| crystal | symmetry | system | method | remark | result |
|---|---|---|---|---|---|
| WMo2Te6 | P-6m2 | - | HSE06 hybrid DFT | - | calculated direct band gap 1.344 eV |
| ordered GaP0.25As0.25Sb0.5 | Amm2 | under an applied pressure of 1.5 GPa | SevenNet-0 (machine-learned potential) | - | average volume per atom 25.1 Å³/atom |
| VNa2CsO4 | I-42m | - | DFT-LDA | - | calculated energy gap 3.56 eV |
| ordered CsTa0.25Nb0.75N2 | P-4 | - | r2SCAN meta-GGA | - | electron effective mass 0.43 m₀ |
| Bi2InTe4 | R3m | R3m-ordered, unlike-pair fraction 30% | r²SCAN+D3(BJ) | - | calculated energy gap 0.00 eV |
| ZrNa2SO6 | R-3 | - | HSE06 hybrid DFT | - | calculated energy gap 4.81 eV |
| In5Ni2Zr | I4/mmm | biaxially strained by +0.5% in the (001) plane | r2SCAN meta-GGA | - | ε⊥ (normal to the (001) plane) -0.461 % |
| Ba2RuFeO6 | P4/mmm | P4/mmm order with 67% unlike pairs | r2SCAN meta-GGA | - | volumetric mass density 6.769 g/cm3; mean NN distance 2.148 Å |
| Pb4Cd2Se3Te3 | Cm | at 4.5 GPa | r2SCAN meta-GGA | - | average volume per atom 27.6 Å³/atom |
| Co6PtIrSi4 | Pm | +1% equibiaxial strain in (001), other strain components zero | r2SCAN meta-GGA | - | calculated energy gap 0.00 eV |
| Sn4Cd4PNAs6 | P1 | - | DFT (PBEsol) | doubtful: the result may have an error that comes from the set-up or the analysis | mean distance between the Cd site and its first-shell neighbors 2.529 Å |
| AlNiMg2 | P6_3/mmc | +1.5% axial strain in the [1-100] direction | r2SCAN meta-GGA | - | electronic DOS in a window of about ±0.2 eV centered on the Fermi energy 0.338 states/eV per atom; strain energy Es 1.156 meV atom⁻¹; axial stress under uniaxial loading (tensile positive) 1.410 GPa |
| CoW5Ta6 | Immm | - | r2SCAN meta-GGA | - | bulk modulus B0 252 GPa |
| ordered In0.5Al0.5As0.5Sb0.5 | P4/mmm | fixed InGaAsSb cell | HSE12 | - | calculated energy gap 0.00 eV |
| CsCl-type RuV | - | - | r2SCAN meta-GGA | - | second-order elastic constant C44 103.8 GPa; ν_VRH 0.356; longitudinal sound velocity vl (polycrystalline) 6.414 km s⁻¹; polycrystalline shear wave velocity 3.033 km s⁻¹; Debye temperature (elastic) 428.2 K |
| C32H22CuN8O4S4 | P1 | under an applied pressure of 4 GPa | B1WC | - | magnetic moment per atom 0.01 μB/atom |